Calculated properties

formula	space group	system	functional	remark	result
MgScHf	P3m1	-	PBEsol	-	frequency of the lowest Γ-point optical mode (negative values denote imaginary frequencies) 98.12 cm⁻¹; phonon-limited in-plane resistivity ρab at 300 K 77.12 μΩ·cm; c-axis electron-phonon resistivity at 300 K 125.8 μΩ·cm; λe-ph 0.484; electron mean free path λ (300 K) 2.639 nm
In2C3N6	R32	-	r²SCAN	-	one-third of the trace of the high-frequency dielectric tensor 3.917; static refractive index n(0) averaged over directions 1.979; double refraction (ne − no) 0.606
fluorite-type PtGa2	Fm-3m	+2% uniaxial strain along [001]	PBEsol	without LO-TO splitting	highest-frequency Γ mode without LO–TO splitting 173 cm⁻¹
YScF6	Fm-3m	-	PBEsol	-	formation energy from the elements -4.05 eV atom⁻¹
HfSi (hafnium monosilicide)	Cmcm	-	PBEsol	-	λe-ph 0.156; electron mean free path λ (300 K) 21.57 nm
CdB2GeO6	R-3	-	PBEsol	-	atomic volume 9.7 Å3/atom
Ti7Al	P4/mmm	-	HSE06	-	atomic volume 17.0 Å3/atom
Ba2LiO3	Immm	-	GAM	-	DOS within ~0.2 eV of EF 1.548 states/eV per atom